First-principles data

## KSeS₇ (space group Cm)
HSE06+D3(BJ) results
calculated band gap: 0.00 eV